Calculated properties

When Si₃H₈ adsorbed on the Si-terminated TiSi(210) surface (b < c < a) is calculated with detailed balance with unit sticking on RPBE//rev-vdW-DF2 (remark: the same calculation in rev-vdW-DF2 missed its lab check on binding energies; an adsorbate has partly split), the log10 of the desorption rate constant in s⁻¹ at 200 °C is 10.1, the log10 of the desorption rate constant in s⁻¹ at 300 °C is 11.8 and the log10 of the desorption rate constant in s⁻¹ at 400 °C is 12.9.
We ran detailed balance with unit sticking on r²SCAN+rVV10//rev-vdW-DF2 on the cyclic adsorbate cyclo[CH₂CH₂CH₂CH₂CHCH] on an Ir(211) slab (remark: the same calculation in rev-vdW-DF2 missed its lab check on binding energies) and found that its log10 of the desorption rate constant in s⁻¹ at 200 °C is -8.9, its log10 of the desorption rate constant in s⁻¹ at 300 °C is -4.3 and its log10 of the desorption rate constant in s⁻¹ at 400 °C is -1.2.
We ran detailed balance with unit sticking on RPBE//rev-vdW-DF2 on HCN adsorbed on the Hf/N-terminated HfN(100) surface (remark: the same calculation in rev-vdW-DF2 missed its lab check on binding energies; the program warned about an electronic state) and found that its log10 of the desorption rate constant in s⁻¹ at 200 °C is 3.5, its log10 of the desorption rate constant in s⁻¹ at 300 °C is 5.7 and its log10 of the desorption rate constant in s⁻¹ at 400 °C is 7.3.
When MoBr4 adsorbed on Si-terminated hexagonal MoSi2(10-11) is calculated with detailed balance with unit sticking on RPBE//rev-vdW-DF2 (remark: the same calculation in rev-vdW-DF2 missed its lab check on binding energies; the surface itself rearranges), the log10 of the desorption rate constant in s⁻¹ at 200 °C is 5.7, the log10 of the desorption rate constant in s⁻¹ at 300 °C is 7.9 and the log10 of the desorption rate constant in s⁻¹ at 400 °C is 9.5.
When CH2NH adsorbed on Si-terminated Mo5Si3(110) is calculated with detailed balance with unit sticking on optB88-vdW//rev-vdW-DF2 (remark: the same calculation in rev-vdW-DF2 missed its lab check on binding energies), the log10 of the desorption rate constant in s⁻¹ at 200 °C is -4.6, the log10 of the desorption rate constant in s⁻¹ at 300 °C is -0.7 and the log10 of the desorption rate constant in s⁻¹ at 400 °C is 2.1.
When CH3I adsorbed on Al-terminated γ-TiAl(110) is calculated with detailed balance with unit sticking on optB88-vdW//rev-vdW-DF2 (remark: the same calculation in rev-vdW-DF2 missed its lab check on binding energies), the log10 of the desorption rate constant in s⁻¹ at 200 °C is 10.5, the log10 of the desorption rate constant in s⁻¹ at 300 °C is 11.1 and the log10 of the desorption rate constant in s⁻¹ at 400 °C is 11.6.
We ran detailed balance with unit sticking on r²SCAN+rVV10//rev-vdW-DF2 on Al(iPr-amd)Cl2 adsorbed on Al-terminated θ-CuAl2(001) (iPr-amd: N,N'-diisopropylacetamidinate) (remark: the same calculation in rev-vdW-DF2 missed its lab check on binding energies) and found that its log10 of the desorption rate constant in s⁻¹ at 200 °C is 6.4, its log10 of the desorption rate constant in s⁻¹ at 300 °C is 9.1 and its log10 of the desorption rate constant in s⁻¹ at 400 °C is 11.0.
We ran detailed balance with unit sticking on r²SCAN+rVV10//rev-vdW-DF2 on MoOF adsorbed on Mo(111) (remark: the same calculation in rev-vdW-DF2 missed its lab check on binding energies) and found that its log10 of the desorption rate constant in s⁻¹ at 200 °C is -51.9, its log10 of the desorption rate constant in s⁻¹ at 300 °C is -39.6 and its log10 of the desorption rate constant in s⁻¹ at 400 °C is -31.0.
We ran detailed balance with unit sticking on rev-vdW-DF2 on Al(CH₃CH(CH₂)CH₃)2Cl(ads) on aluminum/rhodium-terminated RhAl(110) (remark: this method missed its lab check on binding energies; an adsorbate has partly split) and found that its log10 of the desorption rate constant in s⁻¹ at 200 °C is -3.8, its log10 of the desorption rate constant in s⁻¹ at 300 °C is 0.1 and its log10 of the desorption rate constant in s⁻¹ at 400 °C is 2.9.
When surface-bound SiI₂ on silicon-terminated Mo₃Si(110) is calculated with detailed balance with unit sticking on RPBE//rev-vdW-DF2 (remark: the same calculation in rev-vdW-DF2 missed its lab check on binding energies; some starts fell apart, so it may be short-lived), the log10 of the desorption rate constant in s⁻¹ at 200 °C is -1.4, the log10 of the desorption rate constant in s⁻¹ at 300 °C is 1.8 and the log10 of the desorption rate constant in s⁻¹ at 400 °C is 4.0.
When AlHCl2 adsorbed on Al/Ir-terminated IrAl(110) is calculated with detailed balance with unit sticking on rev-vdW-DF2 (remark: this method missed its lab check on binding energies; a bond is so stretched that an adsorbate may be little more than its pieces), the log10 of the desorption rate constant in s⁻¹ at 200 °C is -14.9, the log10 of the desorption rate constant in s⁻¹ at 300 °C is -9.4 and the log10 of the desorption rate constant in s⁻¹ at 400 °C is -5.6.
We ran detailed balance with unit sticking on r²SCAN+rVV10//rev-vdW-DF2 on surface-bound SiHCl₃ on silicon-terminated TaSi₂(101̄2) (remark: the same calculation in rev-vdW-DF2 missed its lab check on binding energies; some starts fell apart, so it may be short-lived) and found that its log10 of the desorption rate constant in s⁻¹ at 200 °C is 12.2, its log10 of the desorption rate constant in s⁻¹ at 300 °C is 12.7 and its log10 of the desorption rate constant in s⁻¹ at 400 °C is 13.1.
We ran detailed balance with unit sticking on optB88-vdW//rev-vdW-DF2 on SiH₃CH₂CHCH₂/IrSi(011), Si-terminated, axes b < a < c (remark: the same calculation in rev-vdW-DF2 missed its lab check on binding energies; a pose with a barely broken bond is lower; some starts fell apart, so it may be short-lived) and found that its log10 of the desorption rate constant in s⁻¹ at 200 °C is 6.3, its log10 of the desorption rate constant in s⁻¹ at 300 °C is 8.4 and its log10 of the desorption rate constant in s⁻¹ at 400 °C is 9.8.
We ran detailed balance with unit sticking on r²SCAN+rVV10//rev-vdW-DF2 on NiCp2 adsorbed on Ni-terminated δ-Ni2Si(100) (axes b < a < c) (remark: the same calculation in rev-vdW-DF2 missed its lab check on binding energies) and found that its log10 of the desorption rate constant in s⁻¹ at 200 °C is 1.4, its log10 of the desorption rate constant in s⁻¹ at 300 °C is 4.3 and its log10 of the desorption rate constant in s⁻¹ at 400 °C is 6.3.
We ran detailed balance with unit sticking on RPBE//rev-vdW-DF2 on C₂H₂ on Ru(101̄5) (remark: the same calculation in rev-vdW-DF2 missed its lab check on binding energies) and found that its log10 of the desorption rate constant in s⁻¹ at 200 °C is -9.4, its log10 of the desorption rate constant in s⁻¹ at 300 °C is -4.8 and its log10 of the desorption rate constant in s⁻¹ at 400 °C is -1.6.
We ran detailed balance with unit sticking on rev-vdW-DF2 on SiBrCl₃ on the Si/Ti-terminated C54 TiSi₂(131) surface (a < b < c setting) (remark: this method missed its lab check on binding energies) and found that its log10 of the desorption rate constant in s⁻¹ at 200 °C is 7.0, its log10 of the desorption rate constant in s⁻¹ at 300 °C is 8.5 and its log10 of the desorption rate constant in s⁻¹ at 400 °C is 9.6.